Within LDA, Hf4Pt3Au in Pm is found to have a DOS near E_F (about ±0.2 eV) of 0.495 states/eV per atom.
tetragonal Mg₄BeTe₅ in I-4 was studied in PBEsol, where its Debye temperature from elastic constants equals 204.8 K.
Within PBEsol, orthorhombic Mn₃P₄ in Immm is found to have an atomic volume of 12.4 Å^3/atom.
cubic PbTh in Pm-3m was studied in MVS (remark: doubtful), where its Fermi velocity averaged over the Fermi surface equals 3.471 10⁵ m/s.